When Sr2CaGa3Ge3H3 [#146] is calculated with PBEsol (remark: doubtful), the ε_∞ (isotropic average) is 16.72 and the static refractive index n(0) averaged over directions is 4.090.
When B substituting for C in SiC (silicon carbide) [#139] (1-in-16 doping, with +2% equibiaxial strain parallel to (001)) is calculated with PBEsol, the D(E) averaged from about 0.4 eV below to about 0.4 eV above E_F is 0.174 states/eV per atom.
When a freestanding sheet of FePTe3 is calculated with PBE, the conduction band minimum below the vacuum level is 4.65 eV.
When a (010) slab of ordered Hf0.5Ti0.5O2 [#13] (11.2 Å thin film) is calculated with r2SCAN, the calculated electronic band gap is 3.65 eV. In the lab, Hf0.5Ti0.5O2 (orthorhombic, Pbcn) shows an optical gap of 3.42 eV (film, annealed, indirect allowed transition, XPS Hf:Ti 0.38:0.62, optical absorption).
When a freestanding sheet of ZrPI is calculated with PBEsol (remark: doubtful), the conduction band minimum below the vacuum level is 4.81 eV.
We ran PBEsol on a (010) slab of CrTaO4 (chromium tantalate) [#65] (13.1 Å thin film) and found that its net magnetic moment μ is 0.50 μ_B/atom.
We ran HSE06 on the (110) surface of chalcopyrite CuGaSe2 [I-42d] (3.9 Å film) and found that its conduction band minimum below the vacuum level is 3.36 eV. In the lab, CuGaSe2 (I-42d) shows an electron affinity of 4 eV.
When a sheet of CdGeI4 [Pm] (2 layers) is calculated with PBE+D3(BJ), the energy of cleavage is 0.22 J m⁻².
When HfTaSe4 [P2/m] is calculated with PBE+D3(BJ), the a is 6.079 Å, the unit-cell parameter b is 3.562 Å, the cell length c is 6.193 Å, the D_calc is 8.362 g/cm^3, the mean NN distance is 2.613 Å and the angle β between the conventional lattice vectors a and c is 90.11 degrees.
We ran PBEsol on Bi substituting for Sn in SnSi4C5 [P3m1] (1 in 4) and found that its a is 3.179 Å, its cell length c is 13.21 Å, its average distance from the dopant site to its 4 nearest neighbors is 2.209 Å and its relative change in mean atomic volume is 1.063 %.
We ran r2SCAN on B substituting for C in NbMoCSi [#156] (doped with 25% boron) and found that its a is 3.010 Å, its cell length c is 6.806 Å, its average distance from the dopant site to its 6 nearest neighbors is 2.271 Å and its relative change in mean atomic volume is 1.059 %.
When In3GaP4 [Cm] is calculated with r²SCAN+rVV10 (remark: doubtful: it includes the strain energy of another functional's geometry), the ΔE_f is -0.37 eV atom⁻¹.